Computed values

compound; space group; system; method; remark; result
zinc-blende GeSi; F-43m; defect pair of a substitutional Ga impurity at the Si site and a Si-site vacancy, an ordered alloy, charge 0, spin 1/2, about C1 symmetry, nucleus: Si with 4 Ge at 2.38 to 2.40 Å, 2.4 Å from the atom with the most spin; r2SCAN on HSE06 geometries; -; net spin on the atom (in its Voronoi cell) 0.037 electrons
wurtzite AlN; P63mc; Mg on Al's site next to Si on Al's site, charge +1, spin 1/2, about C1 symmetry, nucleus: Si with 4 N at 1.74 to 1.79 Å, part of the defect, 3.78 Å from the atom with the most spin; HSE; -; net spin on the atom (in its Voronoi cell) 0.000 electrons
bare (110)-oriented NiAl surface; -; ordered monolayer of the amine C18H39N (R-NH2 → RNH2*, R = octadecyl); optB88-vdW on rev-vdW-DF2 geometries; "not checked against measurements; a small difference, which magnifies errors"; reaction energy per added molecule (on going from 3.46 to 4.33 per nm², negative if favourable) -2.9 eV
cyclo[CH2CH2CH2CH2CH2CH2CHCH] adsorbed on Al/Cu-terminated θ-CuAl2(101); -; -; rev-vdW-DF2; this method missed its lab check on binding energies; "harmonic free energy of adsorption at 10 Pa (200 °C) 0.59 eV; harmonic free energy of adsorption at 10 Pa (300 °C) 0.84 eV; harmonic free energy of adsorption at 10 Pa (400 °C) 1.10 eV"
m-hafnium(IV) oxide; -; interstitial Ir, charge 0, spin 1/2, about C1 symmetry, nucleus: O with 1 Ir at 2.08 Å and 3 Hf at 2.14 to 2.16 Å, 2.08 Å from the atom with the most spin; r2SCAN on HSE06 geometries; this charge is never the stable one; "quadrupole coupling eQVzz/h of ¹⁷O -4.13 MHz; net spin on the atom (in its Voronoi cell) 0.016 electrons"
OH/Si(111) at 1 ML coverage (one OH on every topmost Si); -; etch step (*Si)3Si(OH) + HF(g) → (*Si)2SiF(OH) + *SiH (HF breaking the Si-Si back bond), A_cell = 1.15 nm²; rev-vdW-DF2//r2SCAN+rVV10; r2SCAN+rVV10 missed its lab check on barriers; "activation barrier (from the adsorbed state) 1.69 eV; transition-state energy (relative to the separated reactants) 0.91 eV; reverse barrier 1.59 eV"
Al4AsSb3; P-43m; substitutional Ir impurity at the Al site, alloy with an ordered atomic arrangement; HSE; a lower state may be missing; "zero phonon line (electron capture at charge +1) 1.06 eV; relaxation energy (electron capture at charge +1) 0.12 eV; mean phonon energy (electron capture at charge +1) 25 meV; lower bound on the Huang Rhys factor (electron capture at charge +1) 4.9; classical barrier to nonradiative capture (electron capture at charge +1) 1.76 eV; emission peak if radiative (electron capture at charge +1) 0.94 eV"
3C-SiC (F-43m) with Be on 6.25% of the Si sites (3.0×10²¹ cm⁻³); -; periodic array of neutral dopants, at the undoped r2SCAN lattice, site symmetry -43m, no spin-orbit coupling; HSE06 on r2SCAN geometries; "not checked against measurements; another form is close in energy, and other methods may prefer it; its carriers are neither clearly free nor bound; the valence band edge is ill-defined"; "computed mean energy of the lowest minority-spin impurity band in the gap (above the valence band edge) 0.28 eV; computed bottom of the lowest minority-spin impurity band in the gap (above the valence band edge) -0.04 eV; computed top of the lowest minority-spin impurity band in the gap (above the valence band edge) 0.83 eV; filling of the lowest minority-spin impurity band in the gap 18 %; share on Be of the lowest minority-spin impurity band in the gap 12 %; share on Be's neighbors of the lowest minority-spin impurity band in the gap 43 %"
hexagonal La2O3; P-3m1; Al on La's site next to Hf on La's site, charge +1, C1 but nearly Cs symmetry, local vibrational mode: the 2nd highest of 5, mainly a stretch of O-Al; r²SCAN; -; "share of the mode's kinetic energy (on an O 1.78 Å from the defect's Al) 0.54; share of the mode's kinetic energy (on the defect's Al) 0.38; share of the mode's kinetic energy (on an O 1.81 Å from the defect's Al) 0.02; angle of the motion from the c axis (for the defect's Al) 69 degrees"
amorphous In-Ga-Zn-O (In:Ga:Zn = 5:1:3); -; "O atom (bonded to 2 In and 2 Zn; 2.98 Å from the defect) at an O vacancy holding one H (charge -1; as H on metal; the missing O was bonded to 3 In and 1 Zn; nearest metals In at 2.0 Å, In at 2.0 Å, Zn at 2.3 Å, In at 2.5 Å and In at 3.7 Å)"; LAK on r2SCAN geometries; "such values missed their lab check; a learned potential made the glass; it may ionize in a larger cell; metals trap two of the electrons, and in HSE06 such forms are almost never as stable as charge +1"; quadrupole coupling C_Q of ¹⁷O 1.93 MHz
SiF3–N(CH3)SiH3 in an aqueous environment; -; prior to attack on the bond marked by the dash; B3LYP-D4/C-PCM; -; Si-N distance (bond to the leaving group) 1.668 Å
isolated Ag adatom on Pt(111) under 3% biaxial compressive strain; -; -; transition-state theory on RPBE with r2SCAN+rVV10's prefactor; "not checked against measurements; only a scale, as the barrier is under 3 kT"; "rate per path of hopping in the easiest direction (100 °C) 1.2e+11 s⁻¹; rate per path of hopping in the easiest direction (250 °C) 2.5e+11 s⁻¹; rate per path of hopping in the easiest direction (400 °C) 3.6e+11 s⁻¹"
θ-aluminum(III) oxide; -; substitutional Hf impurity at the Al site, 6-fold O-coordinated Al site, mean distance 1.93 Å, total magnetic moment 0 μB for q = +1 and 1 μB for q = 0; DD-r2SCAN; such values missed their lab check; "vertical emission energy if radiative (electron capture at charge +1) 0.44 eV; vertical photoionization energy (electron release from charge 0) 3.51 eV; vertical emission energy if radiative (hole capture at charge 0) 5.14 eV; vertical photoionization energy (hole release from charge +1) 8.21 eV"
MgO (magnesium monoxide); -; defect pair of a substitutional N impurity at the O site and a substitutional N impurity at the O site, charge +3, spin 1/2, about C2v symmetry, nucleus: N with 1 N at 1.19 Å and 6 Mg at 2.17 to 2.54 Å, part of the defect and with the most spin; r2SCAN on HSE06 geometries; in a test radical the isotropic part was over 25% off the all-electron value; "isotropic ¹⁴N hyperfine coupling a 17.4 MHz; axial ¹⁴N hyperfine coupling b (A∥ = a + 2b) 26.1 MHz"
gaseous GaHF2; -; name: difluorohydridogallium; binary-encounter-Bethe (BEB) theory on G0W0 levels//ωB97X-D3(BJ); not checked against measurements; electron energy at the peak of the ionization cross section 114 eV
a single Bi adatom at a B step (with a triangular microfacet) of Ir(111); -; -; RPBE; -; energy at the step's foot relative to the terrace -0.457 eV